When intermetallic HfTa3In8 [I4/mmm] is calculated with rev-vdW-DF2 (remark: doubtful: it includes the strain energy of another functional's geometry), the energy of mixing ΔE_mix (reference states: HfIn2 and TaIn2, both in space group P4/mmm) is -3.055 meV atom⁻¹.